Simulation summary

r2SCAN+rVV10 with HSE06 band edges gives a BiITe/WSe₂ heterobilayer a conduction band offset Ec(BiITe) − Ec(WSe₂) of -1.08 eV.

r2SCAN+rVV10 with HSE06 band edges predicts that an InSe/HfS₂ heterobilayer has a conduction band offset Ec(InSe) − Ec(HfS₂) of 0.771 eV.

r2SCAN+rVV10 with HSE06 band edges gives Mo0.5W0.5Se2 on PtSTe a conduction band offset Ec(Mo₀.₅W₀.₅Se₂) − Ec(PtSTe) of 0.123 eV.

r2SCAN+rVV10 with HSE06 band edges predicts that PtTe2 on In2Se3-up (remark: unreliable, as it has next to no gap) has a conduction band offset Ec(PtTe₂) − Ec(In₂Se₃-up) of 1.08 eV.